Simulation summary

Calculations on an O atom (neighbours Ga at 1.92 Å (which has 4 O), Zn at 2.16 Å (4 O), In at 2.16 Å (6 O), In at 2.23 Å (5 O); 1.53 Å from the defect) at an O vacancy (charge +2; the missing O was bonded to 1 In and 2 Ga; nearest metals Ga at 2.0 Å, In at 2.1 Å, In at 2.8 Å, Ga at 3.0 Å and Ga at 3.1 Å) in a-InGaZnO4 cooled at a rate of 270 × 10¹² K/s (broadening width 1 eV, energies corrected to reproduce the experimental peak in ZnO) with r2SCAN with half a core hole (remark: not checked against measurements; a learned potential made the glass) yield an O K-edge XAS peak cross-section (1st of 2 peaks) of 1.21 Mb and an O K-edge XANES peak height (absolute cross section, 2nd of 2 peaks) of 1.21 Mb.

Calculations on an O atom (neighbours Ga at 1.83 Å (which has 4 O), Zn at 2.03 Å (4 O), Zn at 2.03 Å (4 O), Zn at 2.11 Å (5 O)) in amorphous Ga-Zn oxide (Ga:Zn = 1:2) (defect-free, quenched sample 3, 1 eV broadening, energy scale calibrated to ZnO's measured peak) with LAK with a full core hole on r2SCAN geometries (remark: not checked against measurements; a learned potential made the glass) yield an O K-edge XAS peak cross-section (1st of 2 peaks) of 1.16 Mb and an O K-edge XANES peak height (absolute cross section, 2nd of 2 peaks) of 0.46 Mb.

Calculations on an O atom (neighbours Ga at 1.85 Å (which has 4 O), Ga at 2.00 Å (5 O), In at 2.10 Å (6 O)) in a-In–Ga–Zn–O with cation ratio In:Ga:Zn = 2:3:1 (melt-quench model no. 8, without defects, 1 eV smearing, energy calibration from the experimental ZnO peak position) with r2SCAN with half a core hole (remark: not checked against measurements; a learned potential made the glass) yield an O K-edge XAS peak cross-section (1st of 2 peaks) of 1.18 Mb and an O K-edge XANES peak height (absolute cross section, 2nd of 2 peaks) of 0.74 Mb.

Calculations on an O atom (neighbours Ga at 1.83 Å (which has 5 O), Ga at 1.83 Å (5 O), Ga at 2.04 Å (5 O)) in amorphous In-Ga-O with In:Ga = 1:5 (melt-quench model no. 3, without defects, 1 eV smearing, energy calibration from the experimental ZnO peak position) with r2SCAN with a full core hole (remark: not checked against measurements; a learned potential made the glass) yield an O K-edge XAS peak cross-section (1st of 3 peaks) of 1.34 Mb, an O K-edge XANES peak height (absolute cross section, 2nd of 3 peaks) of 0.76 Mb and an O K-edge XAS peak height (absolute cross section, 3rd of 3 peaks) of 0.53 Mb.